First-principles data

## CoGeMn2 in I-4m2, #119, (112) face
r2SCAN results
workfunction: 4.4 eV

## ferroelectric LiO3Ta
r2SCAN+U results
bulk modulus B: 134 GPa
experiment: bulk modulus 124.6 GPa (single crystal, 298 K, constant E, Reuss value from measured single-crystal elastic constants)

## GeO2Sc2 in I4/mmm, #139
r2SCAN results
net magnetization: 0.0 μB per atom

## NaNbO2 in P63/mmc, (0001) surface
r2SCAN results
surface formation energy: 1.2 J/m2